DFT results

Calculations on cubic Cu5Sn [#216] with DFT (r2SCAN) yield a reflectivity (450 nm) of 63 %, a reflectivity (550 nm) of 63 %, a reflectivity (633 nm) of 70 % and a reflectivity (650 nm) of 70 %.
With r2SCAN+rVV10, we obtain for monoclinic TlIn5S6 [#11] an elastic stiffness constant C44 of 23.6 GPa, an elastic stiffness constant C55 of 12.8 GPa, an elastic stiffness constant C66 of 24.1 GPa, an elastic stiffness constant C15 of -6.3 GPa, an elastic stiffness constant C25 of -1.3 GPa and an elastic stiffness constant C35 of 0.4 GPa.
With r2SCAN + spin-orbit coupling, we obtain for cubic TaFeCoSn [#216] a spin magnetization μ₀M of 0.41 T.
Calculations on tetragonal Li4Rh2TlIn [#115] with DFT (r2SCAN) yield an indium 5s occupation number per atom of 1.3, a centre of gravity of the occupied In 5s states with respect to the Fermi energy of -5.98 eV, an indium 5p occupation number per atom of 2.4 and a centre of gravity of the occupied In 5p states with respect to the Fermi energy of -2.45 eV.
With DFT (r2SCAN), we obtain for orthorhombic MgPdZn2Ga [#63] a palladium 4d occupation number per atom of 9.5, a centre of gravity of the occupied Pd 4d states with respect to the Fermi energy of -3.99 eV, a zinc 3d occupation number per atom of 10, a centre of gravity of the occupied Zn 3d states with respect to the Fermi energy of -7.78 eV, a gallium 4s occupation number per atom of 1.5 and a centre of gravity of the occupied Ga 4s states with respect to the Fermi energy of -6.68 eV.
Calculations on tetragonal SrEuNiO2Br2 [#107] with r2SCAN+U yield an average Bader charge of Sr of 1.57 e, an average Bader charge of Eu of 1.60 e, an average Bader charge of Ni of 1.13 e, an average Bader charge of O of -1.38 e and an average Bader charge of Br of -0.77 e.
Calculations on ZrFe4Ge2 [Pnnm] with r2SCAN + spin-orbit coupling yield a magnetocrystalline anisotropy constant of 0.35 MJ/m³, an anisotropy energy E_ani of 0.055 meV per magnetic atom, a magnetocrystalline anisotropy field μ₀H_A of 0.77 T, a κ (magnetic hardness) of 0.58, a theoretical (BH)_max of 263 kJ/m³ and a spin magnetization μ₀M of 1.15 T.
With DFT (r2SCAN), we obtain for cubic DyRuGa3 [#221] a rigidity modulus of 66.4 GPa, a Young's modulus of elasticity of 169 GPa, a Poisson's ratio ν of 0.27, a crystallographic density D_x of 9.09 g/cm^3, a K of 123 GPa and an A_U of 0.45.
With r2SCAN+rVV10, we obtain for monoclinic Cs6Au2BrCl3 [#12] a cesium 5p occupation number per atom of 6.0, a normalized first moment of the occupied Cs 5p projected density of states about the VBM of -7.33 eV, a gold 5d occupation number per atom of 10, a normalized first moment of the occupied Au 5d projected density of states about the VBM of -1.09 eV, a bromine 4p occupation number per atom of 5.8 and a normalized first moment of the occupied Br 4p projected density of states about the VBM of -1.32 eV.
With hybrid DFT (HSE06), we obtain for tetragonal Sr4PbSe5 [#87] a computed electronic band gap of 2.7 eV.
With DFT (r2SCAN), we obtain for orthorhombic Ba2Ir4In13 [#36] a heat of formation of -0.4 eV per atom.
Calculations on triclinic C20H30N2O6P2 [#2] with r2SCAN+rVV10 yield an energy above the convex hull of 168 meV/atom, a cohesion energy of 4.65 eV per atom and a crystallographic density D_x of 1.40 g/cm^3.